formula  case  functional  remark  result
charge-compensated Sm-doped tetragonal ZrO<sub>2</sub> (P42/nmc) with Sm on 6.25% of cation sites and vacancies on 1.56% of O sites  stress-free, Zr<sub>30</sub>Sm<sub>2</sub>O<sub>63</sub> SQS supercell, one configuration  r2SCAN+rVV10  -  effective coordination number of Sm 7.8; mean bond length of Sm 2.361 Å; effective coordination number of Zr 6.7; mean bond length of Zr 2.158 Å; effective coordination number of O 3.4; mean bond length of O 2.168 Å
polar orthorhombic (Pca21) Hf0.5Zr0.5O2 with Sm on 12.5% of the cation sites and compensating vacancies on 3.12% of the O sites  stress-free, one quasi-random Hf14Zr14Sm4O62 cell  r2SCAN+rVV10  the polar phase is strongly distorted  effective coordination number of Sm 7.2; mean bond length of Sm 2.361 Å; effective coordination number of Hf 6.5; mean bond length of Hf 2.129 Å; effective coordination number of Zr 6.6; mean bond length of Zr 2.146 Å
charge-compensated Sm-doped tetragonal HfO<sub>2</sub> (P42/nmc) with Sm on 6.25% of cation sites and vacancies on 1.56% of O sites  stress-free, Hf<sub>30</sub>Sm<sub>2</sub>O<sub>63</sub> SQS supercell, one configuration  r2SCAN+rVV10  the tetragonal cell is distorted, and is tetragonal only on average  effective coordination number of Sm 7.8; mean bond length of Sm 2.371 Å; effective coordination number of Hf 6.7; mean bond length of Hf 2.139 Å; effective coordination number of O 3.4; mean bond length of O 2.150 Å
monoclinic (P21/c) ZrO2 with Sm on 12.5% of the cation sites and compensating vacancies on 3.12% of the O sites  stress-free, one quasi-random Zr28Sm4O62 cell  r2SCAN+rVV10  -  effective coordination number of Sm 6.7; mean bond length of Sm 2.335 Å; effective coordination number of Zr 6.5; mean bond length of Zr 2.137 Å; effective coordination number of O 3.3; mean bond length of O 2.152 Å